compound	system	theory	remark	enthalpy change from the free reactants at 298 K [kJ/mol]
the product complex of the gas-phase protolysis WBr4F + HF → WBr3F2 + HBr	doublet	PW6B95-D3(BJ)//ωB97X-D3(BJ)	not checked against measurements; strong spin-orbit coupling is left out	-44.1
post-reactive complex for GaF3 + SiCl4 → GaClF2 + SiCl3F (ligand exchange, gas phase)	2S+1 = 1	r2SCAN-D4//ωB97X-D3(BJ)	not checked against measurements	-126.5
intermediate in the gas-phase exchange of ligands between In(C2H5)2Cl and Zn(C2H5)2 to give In(C2H5)3 and Zn(C2H5)Cl	off-path singlet with both the original and the newly formed bonds	r2SCAN-D4//ωB97X-D3(BJ)	not checked against measurements	-62.0
the product complex of the gas-phase ligand exchange RuHF4 + BH3 → RuH2F3 + BH2F	quartet	ωB97M-V//ωB97X-D3(BJ)	not checked against measurements	-78.1
WOF3···SiH3F product complex formed by gas-phase abstraction from WOF4 by SiH3	S = 1/2	PW6B95-D3(BJ)//ωB97X-D3(BJ)	not checked against measurements; strong spin-orbit coupling is left out	-142.7
reactant-side complex (gas-phase protolysis, SiH(CH3)(OH)2 + H2O → SiH(OH)3 + CH4)	2S+1 = 1	ωB97M-V//ωB97X-D3(BJ)	not checked against measurements	-26.3
intermediate in the gas-phase exchange of ligands between CoCl2 and SiH2Cl2 to give CoHCl and SiHCl3	quartet, with both the old and the new bonds, off the path	PW6B95-D3(BJ)//ωB97X-D3(BJ)	not checked against measurements	26.5
gas-phase pre-insertion complex of Nb(CH3)3Cl2 and SiCl2 leading to Nb(SiCl3)(CH3)3Cl	2S+1 = 1	PW6B95-D3(BJ)//ωB97X-D3(BJ)	not checked against measurements	-42.5
intermediate in the gas-phase exchange of ligands between MoF5 and AlI3 to give MoF4I and AlFI2	doublet, with both the old and the new bonds	ωB97M-V//ωB97X-D3(BJ)	not checked against measurements	-138.6
the reactant complex of the gas-phase protolysis RuCl4 + N2H4 → Ru(NH2NH)Cl3 + HCl	singlet	PW6B95-D3(BJ)//ωB97X-D3(BJ)	not checked against measurements; a ground state's spin is unsure	-120.2
the reactant complex of the gas-phase ligand exchange ReCl5 + SiH2Cl2 → ReHCl4 + SiHCl3	triplet	PBE0-D3(BJ)//ωB97X-D3(BJ)	not checked against measurements; strong spin-orbit coupling is left out	-11.2
gas-phase pre-insertion complex of Pt(CH3)2(CO)2 and SiCl2 leading to Pt(SiCl2CH3)(CH3)(CO)2	2S+1 = 1	PBE0-D3(BJ)//ωB97X-D3(BJ)	not checked against measurements	-57.0
reactant-side complex (gas-phase protolysis, MoO(CH3O)3Cl + CH3OH → MoO(CH3O)4 + HCl)	2S+1 = 1	PW6B95-D3(BJ)//ωB97X-D3(BJ)	not checked against measurements	-50.5
reactant-side complex (gas-phase protolysis, Sn(CH3)2F2 + HF → Sn(CH3)F3 + CH4)	2S+1 = 1	PW6B95-D3(BJ)//ωB97X-D3(BJ)	not checked against measurements	-37.0
reactant complex of the gas-phase reaction Ru(C2H5)Cp(CO)2 + SiCl(OSiH3)3 → Ru(C2H5)Cl(CO)2 + Si(OSiH3)3(cyclo[CHCHCHCHCH])	singlet; second reactant: a molecular model of a chloride; surface modeled: silica	PW6B95-D3(BJ)//ωB97X-D3(BJ)	not checked against measurements	-29.5
product complex of the gas-phase protolysis TaCp(CO)4 + N2H4 → Ta(NH2NH)(CO)4 + CpH	2S+1 = 1	PW6B95-D3(BJ)//ωB97X-D3(BJ)	not checked against measurements	99.1
reactant-side complex (gas-phase protolysis, Ga(CH3)F2 + HF → GaF3 + CH4)	2S+1 = 1	ωB97M-V//ωB97X-D3(BJ)	not checked against measurements	-47.2
pre-reaction complex of the gas-phase ligand exchange NbH3Cl2 + AlH3 → NbH4Cl + AlH2Cl	2S+1 = 1	PW6B95-D3(BJ)//ωB97X-D3(BJ)	not checked against measurements	-146.1
post-reactive complex for InF3 + SiH2Cl2 → InHF2 + SiHCl2F (ligand exchange, gas phase)	2S+1 = 1	ωB97M-V//ωB97X-D3(BJ)	not checked against measurements	-173.7
an intermediate of the gas-phase ligand exchange Ni(CH2CHCH2)Cp + SiF4 → NiCpF + SiF3CH2CHCH2	singlet, with both the old and the new bonds	PW6B95-D3(BJ)//ωB97X-D3(BJ)	not checked against measurements	58.5
pre-reaction complex of the gas-phase ligand exchange HfH2I2 + SiH4 → HfH3I + SiH3I	2S+1 = 1	ωB97M-V//ωB97X-D3(BJ)	not checked against measurements	-34.4
product complex in the Nb(SiCl3)Br4 + SiBrCl3 silylation channel of the gas-phase NbBr5 + Si2Cl6 reaction	2S+1 = 1	PBE0-D3(BJ)//ωB97X-D3(BJ)	not checked against measurements	-8.6
reactant complex of the gas-phase abstraction Ru(C2H5)Cp(CO)2 + Br → Ru(CH3CH)Cp(CO)2 + HBr	S = 1/2	r2SCAN-D4//ωB97X-D3(BJ)	not checked against measurements	-78.0